Computed values

Task: estimate the transition-state theory on RPBE//r2SCAN+rVV10 result for the reaction O-InEt2* + H2O → O-InEt(OH)* + C2H6 (co-reactant's ligand exchange; following O-H* + InEt3 → O-InEt2* + C2H6; the grafted In is bonded to one O and one OH of the surface) on (101) surface of α-cristobalite SiO$_{2}$ with 4.9 Q³ silanols per nm² (periodic cell with a 1.63 nm² cross section) (remark: r2SCAN+rVV10 missed its lab check on barriers).
Answer: log10 of the reaction rate per free site (s⁻¹) from the gas phase at 1 Torr and 100 °C -6.2, log10 of the reaction rate per free site (s⁻¹) from the gas phase at 1 Torr and 200 °C -4.4, log10 of the reaction rate per free site (s⁻¹) from the gas phase at 1 Torr and 300 °C -3.3, log10 of the reaction rate per free site (s⁻¹) from the gas phase at 1 Torr and 400 °C -2.5, log10(k/s⁻¹) from the adsorbed state at 100 °C -1.4 and log10(k/s⁻¹) from the adsorbed state at 200 °C 1.4